Calculated properties

Within DFT (LDA), Ca2AgSi in #225 is found to have a wavenumber of the lowest-lying optical phonon at the Brillouin zone centre (negative if imaginary) of 82.54 cm-1.

Rb2KTlI4 in #10 (-2.4% strain applied along the [100] axis) was studied in DFT-PBEsol, where its wavenumber of the lowest-lying optical phonon at the Brillouin zone centre (negative if imaginary) equals 20.77 cm-1, its average high-frequency dielectric constant equals 3.483 and its direction-averaged n(0) equals 1.866.

Within DFT-r2SCAN, scheelite-type ZrGeO4 (biaxial ε∥ = +1.6%, (100) plane) is found to have a wavenumber of the lowest-lying optical phonon at the Brillouin zone centre (negative if imaginary) of 165.4 cm-1.

Within DFT-HSE06, HfIr2Si2 in #139 (using the HfNi2Si2 cell parameters) is found to have a wavenumber of the lowest-lying optical phonon at the Brillouin zone centre (negative if imaginary) of 122.1 cm-1.

chalcopyrite ZnGeAs2 (-3% strain applied along the [100] axis) was studied in SevenNet-0 (machine-learned potential), where its wavenumber of the lowest-lying optical phonon at the Brillouin zone centre (negative if imaginary) equals 63.72 cm-1.

Within DFT-PBEsol, MgVO3 in Cmcm (-2% uniaxial strain along [001]) is found to have a wavenumber of the lowest-lying optical phonon at the Brillouin zone centre (negative if imaginary) of 90.60 cm-1.

FeSi-type CoSi (+2.4% strain applied along the [110] axis) was studied in SG4, where its wavenumber of the lowest-lying optical phonon at the Brillouin zone centre (negative if imaginary) equals 196.7 cm-1.

Within DFT (LDA), Sn9Si in #160 is found to have a wavenumber of the lowest-lying optical phonon at the Brillouin zone centre (negative if imaginary) of 29.32 cm-1.

Within DFT-PBEsol, Ag2HgGeS2Te2 in C2 (-1.5% uniaxial strain along [010]) is found to have a wavenumber of the lowest-lying optical phonon at the Brillouin zone centre (negative if imaginary) of 23.91 cm-1.

Within DFT-PBEsol, Sn3HgSeTe3 in #38 is found to have a wavenumber of the lowest-lying optical phonon at the Brillouin zone centre (negative if imaginary) of 25.57 cm-1.

Within DFT-PBEsol, PbZn3Se3Te in Pmm2 is found to have a wavenumber of the lowest-lying optical phonon at the Brillouin zone centre (negative if imaginary) of 15.41 cm-1.

SrCu2Al in #166 was studied in DFT-r2SCAN, where its wavenumber of the lowest-lying optical phonon at the Brillouin zone centre (negative if imaginary) equals 74.59 cm-1.